According to r2SCAN meta-GGA, LiTiCo₂ [Fm3̄m] has a crystallographic density Dx of 6.15 g cm⁻³, a signed distance to the hull of all other phases (positive above) of 265 meV/atom, an E_coh per atom of 3.87 eV per atom and a N(EF) of 0.80 per eV per atom.
At the PBEsol+DMFT at 600 K level, C14 Laves phase TiCr₂ shows a magnetic-ion contribution to the states at the poorer edge of the DMFT gap (0 if there is no gap or a wide band sets it) of 0.0 %.
At the GGA-PBE level, TmFeNi3B4 [Pmn21] shows a modulus of elasticity in shear of 93.9 GPa and an elastic modulus (E) of 247 GPa.
According to r2SCAN meta-GGA, YPtZn₂ [Cmcm] has a magnetic moment per atom of 0.00 Bohr magnetons per atom.
According to r2SCAN meta-GGA, LiReNF₅ [P1̄] has a computed Eg^dir of 0.96 eV.
According to r2SCAN meta-GGA, Na2CoO3 [C2/m] has a largest local moment of 0.78 Bohr magnetons, a saturation magnetization of 0.00 T and a magnetic energy difference ΔE = E_other − EFM (lowest-energy other order) of -3.1 meV per magnetic atom.
At the r2SCAN+U+rVV10 level, MnFeF₄ [I4₁md] shows an E_f of -2.73 eV per atom.
At the r2SCAN meta-GGA level, TaMnBe [Amm2] shows a crystallographic density Dx of 10.66 g cm⁻³, a signed distance to the hull of all other phases (positive above) of 63 meV/atom, an E_coh per atom of 5.12 eV per atom and a N(EF) of 0.67 per eV per atom.
At the r2SCANh level, K₂Hg(NO₃)₄ [P4̄2₁c] (without spin polarization) shows a computed band gap of 4.72 eV.
At the r2SCAN meta-GGA level, Mn3Rh4Al [P4/mmm] shows a largest local moment of 3.94 Bohr magnetons, a saturation magnetization of 0.00 T, a magnitude of the spin polarization at the Fermi level of 0.0 % and a magnetic energy difference ΔE = E_other − EFM (lowest-energy other order) of -15 meV per magnetic atom.
At the r2SCAN meta-GGA level, CaBeO2 [P3121] shows a crystallographic density Dx of 3.21 g cm⁻³, a signed distance to the hull of all other phases (positive above) of 33 meV/atom and an E_coh per atom of 5.96 eV per atom.
According to r2SCAN linear response, LiNi₂FeO₄ [I4/mmm] (transition: Néel) has a Curie-Weiss temperature from linear response of -467 K, an energy width of the spin-wave dispersion from a linear-response (LR) calculation of 200 meV and a spin-wave velocity (linear response) of 40.7 km s⁻¹.
Experimentally, BiMnO3 (perovskite) has a density of 8.43 g/cm³ (from unit-cell volume). At the r2SCAN+rVV10 level, monoclinic perovskite BiMnO₃ [C2/c] shows a crystallographic density Dx of 8.62 g cm⁻³, an E_coh per atom of 4.66 eV per atom and a N(EF) of 0.04 per eV per atom.
Experiment gives BaF2 (Fm-3m) a formation enthalpy of -286 kcal/mol (298 K). At the r2SCAN0 level, BaF₂ [P4/nmm] shows an E_f of -4.21 eV per atom.
According to DD-r2SCANH with spin-orbit coupling, Ba(BF₄)₂ [C2/m] has a computed band gap of 14.71 eV.
According to r2SCAN meta-GGA, KB₂H₇ [Pnn2] has a magnetic moment per atom of 0.00 Bohr magnetons per atom.